DFT (r2SCAN) run on rhombohedral Ca2GeRh3 (#166) finished: DOS at the Fermi level = 0.48 per eV per atom
DFT (r2SCAN) run on tetragonal FeRhTi6 (#139) finished: DOS at the Fermi level = 1.17 per eV per atom
DFT (r2SCAN) run on Pd4ZnAl3 (R-3m) finished: DOS at the Fermi level = 0.33 per eV per atom
DFT (r2SCAN) run on monoclinic HfRhZr4 (#12) finished: DOS at the Fermi level = 0.85 per eV per atom
DFT (r2SCAN) run on CaCuAuP (P4/nmm) finished: DOS at the Fermi level = 0.35 per eV per atom
r²SCAN+rVV10 run on triclinic IS4V (#2) finished: DOS at the Fermi level = 0.31 per eV per atom
DFT (r2SCAN) run on LaMg4Al2 (Cmmm) finished: DOS at the Fermi level = 0.43 per eV per atom
r²SCAN+rVV10 run on orthorhombic I5Ra4Te (#71) finished: DOS at the Fermi level = 0.34 per eV per atom
DFT (r2SCAN) run on Sc7In3N2 (Cmmm) finished: DOS at the Fermi level = 0.47 per eV per atom
r²SCAN+rVV10 run on LaPtSb (P63/mmc) finished: DOS at the Fermi level = 0.26 per eV per atom
DFT (r2SCAN) run on orthorhombic Al15Pt6Sc2 (#63) finished: DOS at the Fermi level = 0.30 per eV per atom
DFT (r2SCAN) run on L12 CdPt3 finished: DOS at the Fermi level = 0.99 per eV per atom
DFT (r2SCAN) run on rhombohedral Sc4SnZn3 (#166) finished: DOS at the Fermi level = 0.67 per eV per atom
DFT (r2SCAN) run on Ba3In (P63/mmc) finished: DOS at the Fermi level = 0.43 per eV per atom
r²SCAN+U run on AlCrTiO6 (P42nm) finished: DOS at the Fermi level = 0.047 per eV per atom
DFT (r2SCAN) run on orthorhombic PdPtW (#44) finished: DOS at the Fermi level = 0.53 per eV per atom